Calculated properties

rVV10 run on platinum cobalt nickel boride (PtCoNi2B2) (space group Fmm2) finished: density of states within about 0.2 eV of the Fermi level = 0.660 states/eV per atom, spin polarisation near the Fermi level = -10.63 %, largest spin moment on one atom = 0.900 μB